DFT results

Q: What does HSE06@PBE give for a 2D form of monoclinic Nb2SeS3Br4 [Cm] (2 layers)?
A: The IP is 5.82 eV.